Within r2SCAN, Ge3SiO8 (Pmm2) is found to have an energy difference ΔE with respect to the Immm ordered configuration of 3.483 meV per atom.